DFT results

SnSi2Ge3 (P-4m2), Bi substituting for Ge (site 2 of 4), 1 in 12
functional: r2SCAN+SOC
calculated occupied-unoccupied gap: 0.000 eV

Mg2Mo3O8 (P63mc)
functional: LDA
remark: doubtful: it includes the strain energy of another functional's geometry
E_form: -2.6 eV/atom

Ag3Pt (#221), Fe_{Ag} defect, 4.17% Fe
functional: r²SCAN
DOS near E_F (about ±0.4 eV): 0.300 states/eV per atom
spin polarization ratio near the Fermi energy: -14.50 %
net μ_spin per cell: 3.906 μ_B
maximum local spin moment: 3.480 μ_B

Ag4AlB2GaS8 (#5)
functional: HSE
m_h* (harmonic average over directions): 0.865 m_0
excess enthalpy over a mechanical mixture of I-4 Ag2GaBS4 and I-4 Ag2AlBS4: -0.033 meV/atom

stannite silver zinc tin sulfide, Se_{S} defect, 1 in 16
functional: DD-RSH-CAM
calculated largest gap near E_F: 1.603 eV
calculated occupied-unoccupied gap: 1.603 eV

Ta2Ge (I4/mcm), (101) surface, 6.0 Å film
functional: r2SCAN+D3(BJ)
calculated band gap: 0.0 eV
experiment: bulk Ta2Ge (phase not stated): band gap 0 eV (a metal, no gap)

InSr2 (#157), Ag_{In} defect (6-fold site), 1 in 9
functional: GGA-PBEsol
energy of substitution: 0.4 eV

AsGa2In2Sb3 (#38)
functional: r2SCAN+D3(BJ)-ATM
E_form: -0.2 eV/atom